DFT results

A neutral Pd-site vacancy (site 8 of 8) in Pd₄Au₂Ag in P1 (periodic cell with 28 atoms) was studied in r2SCAN, where its density of states within about 0.4 eV of the Fermi level equals 0.934 states/eV per atom.
The (112̄0) surface of Zr₄C₂SbS in P6̄m2 (d_slab = 8.5 Å) was studied in HSE06, where its work function equals 3.60 eV.
Within r2SCAN, CdCoO₂ in P4/mmm is found to have a density of states within about 0.4 eV of the Fermi level of 0.333 states/eV per atom, a spin polarisation near the Fermi level of -79.97 %, a shear modulus (Hill average) of 61.31 GPa, a Young's modulus (Hill average) of 163.5 GPa, a largest spin moment on one atom of 2.686 μB and an energy of mixing from CdO and CoO in the Fm-3m structure of 128.2 meV/atom.
Within HSE06, LiCu₃AgZn₄ in Imm2 is found to have an energy of formation of -0.09 eV per atom.
Within TASK, NaTaN₂ in I4̄2d (remark: doubtful) is found to have a hole mass (harmonic mean over directions) of 1.905 m_e.
A neutral Mg-on-Sn antisite in Mg3Ir2RhSn3 in P-62m (27-atom cell) was studied in r2SCAN, where its mean outward shift of the defect site's first shell of neighbours equals -0.004 Å and its largest shift of a host atom equals 0.047 Å.
Within vdW-DF, neutral interstitial Pt in Ba₆IrPtAu₂ in R3 (periodic cell with 30 atoms) is found to have a density of states within about 0.4 eV of the Fermi level of 0.578 states/eV per atom.
Within HSE06, ZrTiAg in I4mm is found to have a calculated band gap of 0.00 eV.
Within PBEsol, Sc₂CuAl in P4/mmm is found to have a density of states within about 0.4 eV of the Fermi level of 0.733 states/eV per atom.
Within r2SCAN+D3(BJ)+SOC, the (001) surface of SrBiAs in Cmcm (d_slab = 4.3 Å) (remark: doubtful) is found to have a density of states within about 0.2 eV of the Fermi level of 0.930 states/eV per atom.
Co3CuAl2 in P3m1 was studied in r2SCAN (remark: doubtful), where its volume equals 12.1 Å³ per atom.
A neutral Al-site vacancy in Zr₃NiAuCuAl₃ in P3 (periodic cell with 27 atoms) was studied in r2SCAN+SOC, where its density of states within about 0.4 eV of the Fermi level equals 0.563 states/eV per atom.